{"compound": "infinite-layer PrNiO2", "method": "vdW-DF2", "total magnetic moment per atom [Bohr magnetons per atom]": 0.5}
{"compound": "AgCuF6", "space_group": "R-3", "method": "HISS", "hole effective mass (harmonic mean over directions) [m₀]": 0.997, "maximum local spin moment [Bohr magnetons]": 1.321}
{"compound": "Ag2HgSiSe3Te(010)", "space_group": "Cm", "system": "film 12.5 angstroms in thickness", "method": "r2SCAN", "EA [eV]": 4.7}
{"compound": "CoOsF6(11-20)", "space_group": "R-3", "system": "film 13.0 angstroms in thickness", "method": "r²SCAN+rVV10", "EA [eV]": 6.1}
{"compound": "Ti3SiC", "space_group": "Cmcm", "system": "Ti-site Mo (Mo_{Ti}) (14-fold site), substitution level 1/18", "method": "r2SCAN", "remark": "doubtful: it includes the strain energy of another functional's geometry", "substitutional energy [eV]": 0.6}
{"compound": "V2CAs2", "space_group": "R-3m", "system": "sheet, thickness of 2 layers", "method": "r²SCAN+rVV10", "density of states within about 0.2 eV of the Fermi energy [states/eV per atom]": 0.641}
{"compound": "Pb3TiSn2O9", "space_group": "P3m1", "system": "Pb-site Bi (Bi_{Pb}) (site 3 of 3), substitution level 1/6", "method": "r2SCAN", "calculated maximum gap around the Fermi energy [eV]": 2.896, "calculated E_LUMO − E_HOMO [eV]": 0.000}
{"compound": "ZnFePO5", "space_group": "P-1", "system": "neutral Fe vacancy (site 1 of 2), 32-atom cell", "method": "HISS", "calculated maximum gap around the Fermi energy [eV]": 2.262, "calculated E_LUMO − E_HOMO [eV]": 2.262, "cell spin magnetic moment [Bohr magnetons]": 4, "maximum local spin moment [Bohr magnetons]": 3.563}
{"compound": "LaRuIn(10-10)", "space_group": "P-62m", "system": "film 19.3 angstroms in thickness", "method": "PBEsol", "calculated band gap [eV]": 0.0}
{"compound": "CoPtNi2", "space_group": "I-4m2", "system": "neutral Ni-on-Pt antisite (Ni_{Pt}), cell size N_atoms = 32", "method": "r²SCAN+rVV10", "density of states within about 0.4 eV of the Fermi energy [states/eV per atom]": 0.965, "spin polarization around the Fermi energy [%]": -70.65, "cell spin magnetic moment [Bohr magnetons]": 31.41, "maximum local spin moment [Bohr magnetons]": 2.061}
{"compound": "NaIrS2(11-20)", "space_group": "P-3m1", "system": "film 7.3 angstroms in thickness", "method": "r2SCAN", "γ_surf [J m⁻²]": 1.2}
{"compound": "PdAl2", "space_group": "Fm-3m", "system": "Pd-site Sb (Sb_{Pd}), substitution level 1/16", "method": "HSE06", "remark": "doubtful", "density of states within about 0.4 eV of the Fermi energy [states/eV per atom]": 0.292}